| crystal | symmetry | method | remark | net magnetic moment μ [μB/atom] |
|---|---|---|---|---|
| BaSr16Zn7W8O48 | P-1 | r2SCAN meta-GGA | - | 0.00 |
| YPd2Si | Pnma, No. 62 | GGA-PBEsol | - | 0.00 |
| LaIr2Ga3 | Cmcm | r2SCAN meta-GGA | - | 0.00 |
| Cu7Sn6Bi2 | P-3m1, No. 164 | r2SCAN meta-GGA | - | 0.00 |
| Sr2As7I | P2_13, No. 198 | r2SCAN meta-GGA | - | 0.00 |
| SmCu(CN2)2 | R-3m, No. 166 | r2SCAN meta-GGA | 4f moments left out | 0.00 |
| HfTa2N5 | Cmcm | r2SCAN meta-GGA | the magnetic order is undecided | 0.10 |
| Sm2Ge2O7 (samarium digermanate) | P4_12_12, No. 92 | r2SCAN meta-GGA | 4f moments left out | 0.00 |
| Ba3Sc2Cu6Pb2O5 | Pmm2, No. 25 | r2SCAN meta-GGA | - | 0.00 |
| BiW2O6 | C2/c | r2SCAN meta-GGA | - | 0.00 |
| Er3Rh2Ge3 | Cmcm, No. 63 | r2SCAN meta-GGA | 4f moments left out | 0.00 |
| BaPdAs | P213 | r2SCAN meta-GGA | - | 0.00 |
| Si9C9F | P3m1, No. 156 | r2SCAN+rVV10 | - | 0.00 |
| Pd3Al4Ge | R3m | r2SCAN meta-GGA | - | 0.00 |
| MgCd2ZnGe4N8 | P-4 | HSE06+D3 | - | 0.00 |
| BaIrSn2Ge | I4mm, No. 107 | r2SCAN meta-GGA | - | 0.00 |
| Zn4(SH)S3Cl | Pmn2_1, No. 31 | HSE06+D3 | - | 0.00 |
| Na5TlCo2Hf2V6O24 | C2, No. 5 | r2SCAN meta-GGA | the magnetic order is undecided | 0.15 |
| Y3AlSi5ON10 | P2, No. 3 | r2SCAN0 | - | 0.00 |
| TlAg2InS4 | I-4, No. 82 | r2SCANh | - | 0.00 |
| Cs4Zn5W6O25 | R3, No. 146 | r2SCAN meta-GGA | - | 0.00 |
| NbS2Br2 | C2/m, No. 12 | r2SCAN meta-GGA | - | 0.00 |
| NaZr3O2N2 | R-3m | r2SCAN meta-GGA | - | 0.00 |
| MnV2Se3 | P-6m2, No. 187 | r2SCAN meta-GGA | - | 0.00 |
| YbB6 (ytterbium hexaboride) | Pm-3m, No. 221 | r2SCAN meta-GGA | - | 0.00 |
| LiRhZnSi | F-43m, No. 216 | r2SCAN meta-GGA | - | 0.00 |
| TcPt3 | R-3m, No. 166 | r2SCAN meta-GGA | - | 0.00 |
| RhPt6Ge | Fm-3m, No. 225 | r2SCAN meta-GGA | - | 0.00 |
| OsPt2 | Immm, No. 71 | r2SCAN meta-GGA | - | 0.00 |
| AcPd2 | Cmcm, No. 63 | r2SCAN meta-GGA | - | 0.00 |
| DyMo6Se8 | R-3, No. 148 | r2SCAN meta-GGA | 4f moments left out | 0.00 |
| Cs2CoO4 | Pnma | r2SCAN meta-GGA | - | 0.00 |